Hf-Ru-Ni compound Hf5Ru4Ni [P4/mmm], (110) surface plane, 6.8 Å thick | PBEsol | specific surface energy 2.3 J/m^2
B11 TiAu, Ca_Ti, 1 out of 16 | PBEsol | near-Fermi-level density of states (DOS, window half-width ≈ 0.4 eV) 0.700 states/eV per atom
La2LuScO6 [P3m1], (11-20) surface, 3.7 Å film | HSE06 | mean nearest-neighbour (NN) spacing 2.154 angstrom | slab thickness between the outermost nuclei 2.868 angstrom | minimum atomic pair distance r_min 2.087 angstrom
Ge1 Pt1 Te1 [Pca2_1] | r2SCAN | average volume per atom 21 A^3/atom
Nb-V-Pd compound Nb3V5Pd [Imm2] | WC | near-Fermi-level density of states (DOS, window half-width ≈ 0.4 eV) 1.125 states/eV per atom
hafnium titanium vanadium nitride (HfTi2V2N5) [I4/mmm], (110) surface plane, 4.2 Å thick | r2SCAN+SOC | WF 2.6 eV
BaSrMg12Zn8 [P-6m2] | HSEsol | calculated band gap 0.0 eV
C2 P1 S3 Y6 [C2/m] | PBEsol | E_f -1.6 eV atom⁻¹
Nb1 Se4 Te4 W3 [P3m1], neutral W_Se (site 2 of 4), 36-atom supercell | r2SCAN | near-Fermi-level density of states (DOS, window half-width ≈ 0.4 eV) 0.337 states/eV per atom
HfSb2 [I4/mcm], (101) surface, 11.3 Å film | PBEsol | WF 4.4 eV
Au-Ag-In-Sn compound Au4Ag5InSn2 [P3m1], neutral Sn_In, 48-atom supercell | vdW-DF-cx | near-Fermi-level density of states (DOS, window half-width ≈ 0.4 eV) 0.299 states/eV per atom
PdAu2Al6 [C2/m] | GAM | near-Fermi-level density of states (DOS, window half-width ≈ 0.4 eV) 0.318 states/eV per atom
zinc vanadium oxide (ZnVO3) [P-1], (001) surface plane, 10.0 Å thick | MS1 | electron affinity 4.2 eV
strontium tin oxide (Sr4SnO6) [R-3c] | r2SCAN | m_e* 0.36 m_e
L12 PdCu3, Ge_Cu, 1 out of 24 | r2SCAN+rVV10 | near-Fermi-level density of states (DOS, window half-width ≈ 0.4 eV) 0.285 states/eV per atom
platinum tin telluride (PtSnTe) [Pca2_1], (100) surface plane, 6.5 Å thick | HSE06 (remark: doubtful) | calculated smallest direct gap 0.490 eV
NbMo3Ir6Co6 [Imm2] | PET-OMat-S (machine-learned potential) | E_f -0.2 eV atom⁻¹
scandium indium gallium nitride (Sc3InGaN5) [Imm2], Al_In, 1 out of 5 | r2SCAN | lattice constant a 3.156 angstrom | b 4.506 angstrom | cell length c 15.71 angstrom | mean dopant-site bond length (CN = 6) 2.164 angstrom | relative change in mean atomic volume -0.964 %
Cd2Si2PAs3 [C2] | PBEsol | m_e* 0.08 m_e
InAlN2 [Pna21], (010) surface, 16.6 Å film | AM05 | electron affinity 3.9 eV
La5AlSe8 [I-4] | HSE06 (remark: doubtful) | calculated largest gap near E_F 1.072 eV
Ba3Ti2InO9 [P-3m1] | BLYP (remark: doubtful: the smearing may have much effect on the result) | spin polarization P close to the Fermi level -3.17 % | maximum local spin moment 0.029 μB
Al1 As3 In3 P1 [Pmm2], Hg_Al, 1 out of 4 | SG4 | energy of substitution 1.5 eV
Ag1 B1 C4 N4 [P-43m], Lu_Ag, 1 out of 4 | PBEsol (remark: doubtful: differences from other cells or methods may come from unequal k-meshes, smearings or other settings) | maximum local spin moment 0.158 μB